First-principles data

Crystal, System, Theory, Average Bader charge of La [e], Average Bader charge of Zr [e], Average Bader charge of O [e]
antipolar o-ZrO₂ (Pbca) with 12.5% La cation substitution compensated by 3.12% vacancies on the O sublattice, "in-plane lattice fixed to the polar phase's (001) plane at -2% biaxial strain, most stable orientation of this phase, one Zr₂₈La₄O₆₂ special quasirandom structure", r2SCAN+rVV10, 2.15, 2.67, -1.35